a-HfO2 with an OH site density of 6.7 sites/nm², reaction O-H* + Hf(NEtMe)4 → O-Hf(NEtMe)3* + HNEtMe (Hf(NEtMe)4 = tetrakis(ethylmethylamido)hafnium) at a full inhibitor layer of butylphosphonic acid (bound by BuPO3H2 + OH* → PC4H10O3* + H2O; 3.3 per nm²), in-plane cell area 1.19 nm², pressure of the gas 10 Pa by transition-state theory on HSE06-D3(BJ)//r2SCAN+rVV10 (remark: not checked against measurements; a structure isn't fully relaxed; from a constrained structure, not a true saddle; one patch of a glass that a learned potential made; other bonds change too; the final products' energy is unknown; with estimated vibrations) → base-10 logarithm of the per-site net rate in s⁻¹ at 150 °C, assuming no competing reactions -52.8, base-10 logarithm of the per-site net rate in s⁻¹ at 250 °C, assuming no competing reactions -44.1, base-10 logarithm of the per-site net rate in s⁻¹ at 350 °C, assuming no competing reactions -38.1
a-SiO2 with an OH site density of 4.1 sites/nm², reaction O-[C4H12NSi]* + Ti(NMe2)4 → O-Ti(NMe2)3* + [C4H12NSi]NMe2 (Ti(NMe2)4 = tetrakis(dimethylamido)titanium) at a full inhibitor layer of bis(dimethylamino)dimethylsilane (bound by SiMe2(NMe2)2 + H* → SiC4H12N* + C2H7N; 2.1 per nm²), less one molecule per cell,, in-plane cell area 1.45 nm², pressure of the gas 10 Pa by transition-state theory on r2SCAN+rVV10 (remark: not checked against measurements; a higher saddle may lie on the way; an unconfirmed saddle; one patch of a glass that a learned potential made; the reference layer relaxed to a lower form; the slab has a lower form; with estimated vibrations) → base-10 logarithm of the per-site net rate in s⁻¹ at 150 °C, assuming no competing reactions -12.3, base-10 logarithm of the per-site net rate in s⁻¹ at 250 °C, assuming no competing reactions -10.6, base-10 logarithm of the per-site net rate in s⁻¹ at 350 °C, assuming no competing reactions -9.3
amorphous Si3N4 with 4.3 NH2 and 4.3 NH per 100 Å² of surface, reaction RuCpEt(CO)2 → Ru(C5H5)Et(CO)* + CO (RuCpEt(CO)2 = dicarbonyl(cyclopentadienyl)(ethyl)ruthenium), in-plane cell area 1.16 nm², pressure of the gas 10 Pa by transition-state theory on r2SCAN+rVV10 (remark: this method missed its lab check on sticking probabilities; an approximate top, which may be no true saddle; its edge-sharing tetrahedra may be unusually reactive; one patch of a glass that a learned potential made; the slab has a lower form; with estimated vibrations) → base-10 logarithm of the per-site net rate in s⁻¹ at 150 °C, assuming no competing reactions -17.8, base-10 logarithm of the per-site net rate in s⁻¹ at 250 °C, assuming no competing reactions -14.5, base-10 logarithm of the per-site net rate in s⁻¹ at 350 °C, assuming no competing reactions -12.2, base-10 logarithm of the per-site net rate in s⁻¹ at 450 °C, assuming no competing reactions -10.6
clean TiN(100), reaction [C2H2N3]* + MoO2Cl2 → Cl* + [C2H2N3]MoO2Cl* at a full inhibitor layer of 1,2,4-triazole (bound by triazole → C2H2N3* + ½ H2; 5.6 per nm²), in-plane cell area 1.78 nm², pressure of the gas 10 Pa by transition-state theory on rev-vdW-DF2//r2SCAN+rVV10 (remark: not checked against measurements; from a constrained structure, not a true saddle; its electronic state is in doubt; the final products' energy is unknown; with estimated vibrations) → base-10 logarithm of the per-site net rate in s⁻¹ at 250 °C, assuming no competing reactions -39.9, base-10 logarithm of the per-site net rate in s⁻¹ at 400 °C, assuming no competing reactions -31.4, base-10 logarithm of the per-site net rate in s⁻¹ at 550 °C, assuming no competing reactions -26.0
Cu2O(100) with 5.6 bridging OH per nm² (a model of copper's native oxide), reaction C6H11O* + H* → C6H12O at a full inhibitor layer of 3-hexyne (bound by hexyne + H* → C6H11*; 2.8 per nm²), 1.43 nm² cell by transition-state theory on rev-vdW-DF2//r2SCAN+rVV10 (remark: r2SCAN+rVV10 missed its lab check on layers' densities and losses) → base-10 logarithm of the per-site net rate in s⁻¹ at 150 °C, assuming no competing reactions -11.1, base-10 logarithm of the per-site net rate in s⁻¹ at 250 °C, assuming no competing reactions -5.3, base-10 logarithm of the per-site net rate in s⁻¹ at 350 °C, assuming no competing reactions -1.4, base-10 logarithm of the per-site net rate in s⁻¹ at 450 °C, assuming no competing reactions 1.4
clean Ru(0001) surface, reaction Hf(OtBu)4 → Hf(OtBu)3* + OtBu* (Hf(OtBu)4 = tetrakis(tert-butoxo)hafnium) at a full inhibitor layer of bis(dimethylamino)dimethylsilane (bound by SiMe2(NMe2)2 → SiC6H17N2* + ½ H2; 1.9 per nm²), less one molecule per cell,, in-plane cell area 1.57 nm², pressure of the gas 10 Pa by transition-state theory on r2SCAN+rVV10 (remark: not checked against measurements; a product has no bond to the surface, and might desorb; the product can fall back, so it assumes a further step that takes 1 s; with estimated vibrations) → base-10 logarithm of the per-site net rate in s⁻¹ at 150 °C, assuming no competing reactions -24.9, base-10 logarithm of the per-site net rate in s⁻¹ at 250 °C, assuming no competing reactions -23.5, base-10 logarithm of the per-site net rate in s⁻¹ at 350 °C, assuming no competing reactions -22.5
a-Al2O3 with an OH site density of 7.2 sites/nm², reaction Mo(C6H6)2 → Mo(C6H6)* + C6H6 at a full inhibitor layer of acetylacetone (enol) (bound by Hacac + OH* → C5H7O2* + H2O; 3.6 per nm²), in-plane cell area 1.11 nm², pressure of the gas 10 Pa by transition-state theory on optB88-vdW//r2SCAN+rVV10 (remark: not checked against measurements; a higher saddle may lie on the way; a structure isn't fully relaxed; from a constrained structure, not a true saddle; one patch of a glass that a learned potential made; the slab has a lower form; with estimated vibrations) → base-10 logarithm of the per-site net rate in s⁻¹ at 150 °C, assuming no competing reactions -43.1, base-10 logarithm of the per-site net rate in s⁻¹ at 250 °C, assuming no competing reactions -34.7, base-10 logarithm of the per-site net rate in s⁻¹ at 350 °C, assuming no competing reactions -29.0
bare W(110), reaction HfCl4 → HfCl3* + Cl* at a full inhibitor layer of methanesulfonic acid (bound by MeSO3H → CH3SO3* + ½ H2; 6.1 per nm²), 1.48 nm² cell, gas at 10 Pa by transition-state theory on r2SCAN+rVV10 (remark: not checked against measurements; a product has no bond to the surface, and might desorb; an inhibitor lifts off the surface, over an unknown barrier; from a constrained structure, not a true saddle; includes a rearrangement of the surface; the inhibitors move aside, over an unknown barrier; the product can fall back, so it assumes a further step that takes 1 s; with estimated vibrations) → base-10 logarithm of the per-site net rate in s⁻¹ at 150 °C, assuming no competing reactions -0.5, base-10 logarithm of the per-site net rate in s⁻¹ at 250 °C, assuming no competing reactions -3.1, base-10 logarithm of the per-site net rate in s⁻¹ at 350 °C, assuming no competing reactions -4.8
a-TiO2 with an OH site density of 4.1 sites/nm², reaction C4H9S* + H2O → BuSH + OH* at a full inhibitor layer of butanethiol (bound by BuSH + OH* → C4H9S* + H2O; 2.7 per nm²), in-plane cell area 1.46 nm², pressure of the gas 10 Pa by transition-state theory on ωB97M-V//r2SCAN+rVV10 (remark: r2SCAN+rVV10 missed its lab check on layers' densities and losses; one patch of a glass that a learned potential made; the loss may only thin the layer) → base-10 logarithm of the per-site net rate in s⁻¹ at 150 °C, assuming no competing reactions 2.7, base-10 logarithm of the per-site net rate in s⁻¹ at 250 °C, assuming no competing reactions 2.4, base-10 logarithm of the per-site net rate in s⁻¹ at 350 °C, assuming no competing reactions 2.2, base-10 logarithm of the per-site net rate in s⁻¹ at 450 °C, assuming no competing reactions 2.1
a-Ta2O5 with an OH site density of 4.7 sites/nm², reaction C5H13O3Si* + H2 → C5H14O3Si + H* at a full inhibitor layer of trimethoxy(propyl)silane (bound by Si(nPr)(OMe)3 + H* → SiC5H13O2* + CH4O; 1.6 per nm²), in-plane cell area 1.27 nm², pressure of the gas 10 Pa by transition-state theory on ωB97M-V//r2SCAN+rVV10 (remark: r2SCAN+rVV10 missed its lab check on layers' densities and losses; one patch of a glass that a learned potential made; the loss may only thin the layer; the slab has a lower form; with estimated vibrations) → base-10 logarithm of the per-site net rate in s⁻¹ at 150 °C, assuming no competing reactions -25.3, base-10 logarithm of the per-site net rate in s⁻¹ at 250 °C, assuming no competing reactions -18.6, base-10 logarithm of the per-site net rate in s⁻¹ at 350 °C, assuming no competing reactions -14.1, base-10 logarithm of the per-site net rate in s⁻¹ at 450 °C, assuming no competing reactions -11.0
clean Mo(110) surface, reaction Si(OH)(OtBu)3 → Si(OtBu)3* + OH* (Si(OH)(OtBu)3 = tris(tert-butoxy)(hydroxy)silane), in-plane cell area 1.12 nm², pressure of the gas 10 Pa by transition-state theory on r2SCAN+rVV10 (remark: this method missed its lab check on sticking probabilities; crowded by its periodic images; the adsorbed molecule has a nearly broken bond; the product can fall back, so it assumes a further step that takes 1 s) → base-10 logarithm of the per-site net rate in s⁻¹ at 150 °C, assuming no competing reactions 4.2, base-10 logarithm of the per-site net rate in s⁻¹ at 250 °C, assuming no competing reactions 4.2, base-10 logarithm of the per-site net rate in s⁻¹ at 350 °C, assuming no competing reactions 4.1, base-10 logarithm of the per-site net rate in s⁻¹ at 450 °C, assuming no competing reactions 3.0
disordered RuO2 layer on Ru(0001), with 3.8 OH per nm² (a model of ruthenium's native oxide), reaction MoCl5 → MoCl4* + Cl* at a full inhibitor layer of acetic acid (bound by AcOH + OH* → C2H3O2* + H2O; 3.8 per nm²), less one molecule per cell,, 1.57 nm² cell, gas at 10 Pa by transition-state theory on rev-vdW-DF2//r2SCAN+rVV10 (remark: not checked against measurements; its electronic state is in doubt; one patch of a glass that a learned potential made; the product can fall back, so it assumes a further step that takes 1 s; the reference layer relaxed to a lower form; with estimated vibrations) → base-10 logarithm of the per-site net rate in s⁻¹ at 250 °C, assuming no competing reactions -0.7, base-10 logarithm of the per-site net rate in s⁻¹ at 400 °C, assuming no competing reactions -3.5, base-10 logarithm of the per-site net rate in s⁻¹ at 550 °C, assuming no competing reactions -5.5
hydroxylated m-ZrO2(-111) with 4.5 × 10¹⁴ bridging OH/cm², reaction butanal → C4H7O* + H* (as an enolate), in-plane cell area 1.33 nm², pressure of the gas 10 Pa by transition-state theory on rev-vdW-DF2//r2SCAN+rVV10 (remark: this method missed its lab check on sticking probabilities; a by-product's leaving isn't counted; includes a rearrangement of the surface; the product can fall back, so it assumes a further step that takes 1 s; with estimated vibrations) → base-10 logarithm of the per-site net rate in s⁻¹ at 150 °C, assuming no competing reactions -7.0, base-10 logarithm of the per-site net rate in s⁻¹ at 250 °C, assuming no competing reactions -8.5, base-10 logarithm of the per-site net rate in s⁻¹ at 350 °C, assuming no competing reactions -9.5, base-10 logarithm of the per-site net rate in s⁻¹ at 450 °C, assuming no competing reactions -10.2
clean Cu(111) surface, reaction Ru(tmm)(CO)3 → Ru(tmm)(CO)2* + CO* (Ru(tmm)(CO)3 = tricarbonyl(trimethylenemethane)ruthenium) at a full inhibitor layer of benzotriazole (bound by benzotriazole → C6H4N3* + ½ H2; 4.7 per nm²), less one molecule per cell,, in-plane cell area 1.48 nm², pressure of the gas 10 Pa by transition-state theory on rev-vdW-DF2//r2SCAN+rVV10 (remark: not checked against measurements; the inhibitors move aside, over an unknown barrier; the product can fall back, so it assumes a further step that takes 1 s; with estimated vibrations) → base-10 logarithm of the per-site net rate in s⁻¹ at 150 °C, assuming no competing reactions -36.1, base-10 logarithm of the per-site net rate in s⁻¹ at 250 °C, assuming no competing reactions -31.8, base-10 logarithm of the per-site net rate in s⁻¹ at 350 °C, assuming no competing reactions -28.7
AlN(0001) slab in which three of every four top aluminum atoms carry NH2 and the fourth carries NH3, reaction N-H* + Mo(NtBu)2(NMe2)2 → N-Mo(NtBu)2(NMe2)* + HNMe2 (Mo(NtBu)2(NMe2)2 = bis(tert-butylimido)bis(dimethylamido)molybdenum), in-plane cell area 1.00 nm², pressure of the gas 10 Pa by transition-state theory on optB88-vdW//r2SCAN+rVV10 (remark: r2SCAN+rVV10 missed its lab check on sticking probabilities; a lower path may exist; crowded by its periodic images; the polar slab has an unscreened field) → base-10 logarithm of the per-site net rate in s⁻¹ at 150 °C, assuming no competing reactions -7.5, base-10 logarithm of the per-site net rate in s⁻¹ at 250 °C, assuming no competing reactions -7.0, base-10 logarithm of the per-site net rate in s⁻¹ at 350 °C, assuming no competing reactions -6.8, base-10 logarithm of the per-site net rate in s⁻¹ at 450 °C, assuming no competing reactions -6.7
a-InGaZnO4 with an OH site density of 6.9 sites/nm², reaction O-H* + Ru(tmm)(CO)3 → O-Ru(CO)3(tmm·H)* (Ru(tmm)(CO)3 = tricarbonyl(trimethylenemethane)ruthenium) at a full inhibitor layer of butanethiol (bound by BuSH + OH* → C4H9S* + H2O; 5.2 per nm²), in-plane cell area 1.16 nm², pressure of the gas 10 Pa by transition-state theory on optB88-vdW//r2SCAN+rVV10 (remark: not checked against measurements; from a constrained structure, not a true saddle; one patch of a glass that a learned potential made; the final products' energy is unknown; the slab has a lower form; with estimated vibrations) → base-10 logarithm of the per-site net rate in s⁻¹ at 150 °C, assuming no competing reactions -52.6, base-10 logarithm of the per-site net rate in s⁻¹ at 250 °C, assuming no competing reactions -42.7, base-10 logarithm of the per-site net rate in s⁻¹ at 350 °C, assuming no competing reactions -36.0
amorphous Si2N2O with 1.7 NH2, 3.4 OH and 3.4 NH per nm², reaction Ru(tmm)(CO)3 → Ru(tmm)(CO)2* + CO (Ru(tmm)(CO)3 = tricarbonyl(trimethylenemethane)ruthenium) at a full inhibitor layer of (dimethylamino)trimethylsilane (bound by SiMe3(NMe2) + H* → SiC3H9* + C2H7N; 2.5 per nm²), less one molecule per cell,, 1.18 nm² cell, gas at 10 Pa by transition-state theory on ωB97M-V//r2SCAN+rVV10 (remark: not checked against measurements; its edge-sharing tetrahedra may be unusually reactive; one patch of a glass that a learned potential made; the slab has a lower form; with estimated vibrations) → base-10 logarithm of the per-site net rate in s⁻¹ at 150 °C, assuming no competing reactions -12.4, base-10 logarithm of the per-site net rate in s⁻¹ at 250 °C, assuming no competing reactions -10.1, base-10 logarithm of the per-site net rate in s⁻¹ at 350 °C, assuming no competing reactions -8.4
wurtzite-structure (B4) CoO(0001) with 5.7 bridging OH per nm², standing in for the native oxide of cobalt, reaction O-H* + Hf(NMe2)4 → O-Hf(NMe2)3* + HNMe2 (Hf(NMe2)4 = tetrakis(dimethylamido)hafnium) at a full inhibitor layer of acetylacetone (enol) (bound by Hacac + OH* → C5H7O2* + H2O; 2.8 per nm²), in-plane cell area 1.40 nm², pressure of the gas 10 Pa by transition-state theory on optB88-vdW//r2SCAN+rVV10 (remark: not checked against measurements; from a constrained structure, not a true saddle; the true top may be higher; this method nearly closes the oxide's gap; with estimated vibrations) → base-10 logarithm of the per-site net rate in s⁻¹ at 150 °C, assuming no competing reactions -12.9, base-10 logarithm of the per-site net rate in s⁻¹ at 250 °C, assuming no competing reactions -11.5, base-10 logarithm of the per-site net rate in s⁻¹ at 350 °C, assuming no competing reactions -10.5